the gas-phase abstraction MoH2(EtCp)2 + OH → MoH2(cyclo[C(CH2CH2)CHCHCHCH])(EtCp) + H2O / r2SCAN-D4//ωB97X-D3(BJ) (remark: the same calculation in ωB97M-V missed its lab check on activation energies) / activation enthalpy at 298 K (from separated reactants, doublet path) -26.0 kJ/mol
gas-phase reaction PtCl2(CO)2 + H2O2 → Pt(OOH)Cl(CO)2 + HCl / PW6B95-D3(BJ)//ωB97X-D3(BJ) (remark: the same calculation in ωB97M-V missed its lab check on activation energies) / activation enthalpy at 298 K (from separated reactants, singlet path) 67.7 kJ/mol
gas-phase reaction BBr2Cl + HCl → BBrCl2 + HBr / ωB97M-V//ωB97X-D3(BJ) (remark: this method missed its lab check on activation energies) / activation enthalpy at 298 K (from separated reactants, singlet path) 83.5 kJ/mol
gas-phase ligand-exchange reaction SiH3N(CH3)2 + SiF4 → SiH2FN(CH3)2 + SiHF3 / ωB97M-V//ωB97X-D3(BJ) (remark: not checked against measurements) / activation enthalpy at 298 K (from separated reactants, singlet path) 127.5 kJ/mol